First-principles data

With DFT-PBE, we obtain for a sheet of ZrPtS4 (+2% in-plane uniaxial strain perpendicular to the shortest lattice vector) a strain-induced change in total energy of 1.889 meV/atom and a 2D uniaxial stress σ (positive in tension) of 0.914 N/m.
With rSCAN, we obtain for Sn3Pb6Si in R3m (remark: doubtful: it includes the strain energy of another functional's geometry) a formation enthalpy of 0.2 eV atom⁻¹.
Calculations on Y2BiNbO7 in Imma with MACE-MPA-0 (machine-learned potential) yield a K_0 of 149 GPa.
Calculations on smithsonite (ZnCO3) in R-3c (ε_biax = -3% in the (10-10) plane) with PET-OMat-S (machine-learned potential) yield a strain-induced change in total energy of 11.71 meV/atom and a mean in-plane stress (negative in compression) of -6.472 GPa.
With vdW-DF-cx, we obtain for LiSnBi in F-43m (remark: without LO-TO splitting) a highest-frequency Γ mode without LO–TO splitting of 179 1/cm.
Calculations on CdZnS2 in P3m1 with DFT-PBEsol yield a low-frequency dielectric constant of 9.
Calculations on Mo2Re2ZnAl in Cm (ε_biax = +2.4% in the (100) plane) with PET-OMAD-S (machine-learned potential) yield a V/N of 15 Å3/atom.
With DFT (LDA), we obtain for Ga3B2P5 in R3m a formation enthalpy of -0.2 eV atom⁻¹.